DFT results

r2SCAN gives MnSbSe₂Br (space group Pnma, No. 62) (remark: not the ground state) a magnetization M of 1.00 μB/atom.

PBEsol predicts that CoPt2Cu2 (space group R-3m) has a magnetization M of 0.43 μB/atom.